crystal	space group	case	theory	remark	result
monoclinic In3Ga2AlN6	Cm	uniaxially strained by +1% along [001]	DFT-PBE	-	hole conductivity effective mass (directional harmonic mean) 0.280 mₑ
monoclinic ordered Mg0.25Zn0.75O	Cc	-2% biaxial strain parallel to (001)	DFT-PBEsol	-	hole conductivity effective mass (directional harmonic mean) 0.669 mₑ; E(ε) − E(0) 5.333 meV per atom; average in-plane stress (tensile positive) -3.418 GPa
ordered Sn0.5Ge0.5Sb2Te4	-	nanosheet	rev-vdW-DF2	-	hole conductivity effective mass (directional harmonic mean) 0.415 mₑ
orthorhombic KYTi2O6	Amm2	keeping the KYHf2O6 lattice	DFT-PBEsol	-	hole conductivity effective mass (directional harmonic mean) 1.587 mₑ
monoclinic ordered Mg0.375Cd0.125Zn0.5O	Pm	applied [001]–[010] shear of +3%	DFT-PBEsol	doubtful: the differences between the cells may be largely numerical noise or rounding	hole conductivity effective mass (directional harmonic mean) 0.729 mₑ
orthorhombic ordered Zr0.75Ti0.25Se2	Pmm2	-	DFT-PBEsol	doubtful: the gap is so narrow that the bands may be inverted	hole conductivity effective mass (directional harmonic mean) 0.240 mₑ
trigonal ordered GaTe0.25Se0.75	P-3m1	P-3m1 ordered phase, 17% dissimilar pairs	DFT (LDA)	-	hole conductivity effective mass (directional harmonic mean) 0.137 mₑ
orthorhombic ordered Sn0.25Ge0.75O2	Immm	-	DFT-PBE	-	hole conductivity effective mass (directional harmonic mean) 1.375 mₑ
InBNP	P-6m2	-	mBJ	doubtful	hole conductivity effective mass (directional harmonic mean) 0.365 mₑ
orthorhombic Be2ZnBr6	C222	-	DFT-r2SCAN	doubtful	hole conductivity effective mass (directional harmonic mean) 2.112 mₑ
GaS	-	nanosheet, keeping the GaSe lattice	r²SCAN+D3(BJ)	doubtful	hole conductivity effective mass (directional harmonic mean) 1.913 mₑ
orthorhombic CsNbWO6	Imma	+4.5% biaxial strain parallel to (100)	DFT-PBE	-	hole conductivity effective mass (directional harmonic mean) 1.801 mₑ; E(ε) − E(0) 49.52 meV per atom; average in-plane stress (tensile positive) 10.47 GPa
orthorhombic GeSi5	Pmma	4.5 GPa	AM05	-	hole conductivity effective mass (directional harmonic mean) 0.208 mₑ
CsRbCl2	P4/mmm	+2% biaxial strain in the (001) plane, other dimensions held	RPBE	doubtful	hole conductivity effective mass (directional harmonic mean) 1.857 mₑ
InGaSSe	-	sheet, +0.5% biaxial strain in its plane	DFT-PBEsol	-	hole conductivity effective mass (directional harmonic mean) 2.736 mₑ; E(ε) − E(0) 0.256 meV per atom; average in-plane stress σ2D (+ tensile, − compressive) 0.426 N/m
tetragonal GaAl2P3	I-4m2	+2% biaxial strain parallel to (100)	DFT (LDA)	-	hole conductivity effective mass (directional harmonic mean) 0.293 mₑ; E(ε) − E(0) 9.060 meV per atom; average in-plane stress (tensile positive) 3.574 GPa